Computed values

Within scalar-relativistic r2SCAN, an isolated N⁰–Na⁰ atom pair (lowest electronic state found, positive when Na carries the partial positive charge) is found to have a dipole moment at a separation of 1.3 Å of 5.85 D, a dipole moment at a separation of 1.4 Å of 5.75 D, a dipole moment at a separation of 1.5 Å of 6.06 D, a dipole moment at a separation of 1.6 Å of 6.32 D, a dipole moment at a separation of 1.8 Å of 6.91 D and a dipole moment at a separation of 2 Å of 5.73 D.
gaseous LaCl2(NCO) (name: dichloro(isocyanato)lanthanum) was studied in ωB97M-V without VV10//ωB97X-D3(BJ), where its molecular dipole moment equals 1.87 D.
an isolated F⁰–Br⁰ atom pair (lowest electronic state found, positive when Br carries the partial positive charge) was studied in scalar-relativistic r2SCAN, where its dipole moment at a separation of 1.6 Å equals 0.66 D.
gaseous NFBr2 (name: dibromofluoroamine) was studied in ωB97M-V without VV10//ωB97X-D3(BJ), where its molecular dipole moment equals 1.08 D and its mean static electronic polarizability volume α′ equals 8.67 Å^3.
Within PBE0-D3(BJ), gaseous WF6(OH2) is found to have a dipole moment μ of 2.20 D, a HOMO energy, E$_{HOMO}$ of -9.26 eV, a calculated ΔE$_{HOMO}$-LUMO of 5.05 eV, a zero-point vibrational energy of 97.0 kJ mol⁻¹, a S°(298 K) of 482 J/(mol K) and an ω of the strongest IR band (harmonic) of 715 cm⁻¹.
gaseous W(C4H7)(C5H5)(CO)2 (C4H7 has SMILES C=C([CH2-])C) (from the crystal with space group P21/c, 4 formula units per primitive cell, hypothetical packing copied from the Cr analogue) was studied in rev-vdW-DF2, where its molecular dipole moment equals 5.33 D and its mean W–C bond distance equals 2.263 Å.
Within ωB97M-V without VV10//ωB97X-D3(BJ), gaseous Co(SiCl3) (name: (trichlorosilyl)cobalt) is found to have a molecular dipole moment of 6.21 D.
gaseous TeHBr (name: bromohydridotellurium) was studied in ωB97M-V without VV10//ωB97X-D3(BJ), where its molecular dipole moment equals 1.51 D.
an isolated Ta⁰–Ir⁰ atom pair (lowest electronic state found, positive when Ir carries the partial positive charge) was studied in scalar-relativistic r2SCAN, where its dipole moment at a separation of 1.6 Å equals -0.99 D, its dipole moment at a separation of 1.8 Å equals -1.66 D and its dipole moment at a separation of 2 Å equals -2.27 D.
Within PBE0-D3(BJ), gaseous BiCl2(NCO) is found to have a dipole moment μ of 4.57 D, a HOMO energy, E$_{HOMO}$ of -8.77 eV, a calculated ΔE$_{HOMO}$-LUMO of 6.53 eV, a zero-point vibrational energy of 39.6 kJ mol⁻¹, a S°(298 K) of 393 J/(mol K) and an ω of the strongest IR band (harmonic) of 2312 cm⁻¹.
gaseous VF5 (name: vanadium pentafluoride) was studied in ωB97M-V without VV10//ωB97X-D3(BJ), where its molecular dipole moment equals 0.01 D.
an isolated pair of neutral Ag and Bi atoms (lowest electronic state found, positive if the Bi end is positive) was studied in scalar-relativistic r2SCAN, where its dipole moment at a separation of 0.4 Å equals 2.96 D, its dipole moment at a separation of 0.45 Å equals 3.61 D, its dipole moment at a separation of 0.5 Å equals 3.21 D, its dipole moment at a separation of 0.6 Å equals 2.63 D, its dipole moment at a separation of 0.7 Å equals 1.49 D and its dipole moment at a separation of 0.8 Å equals 1.26 D.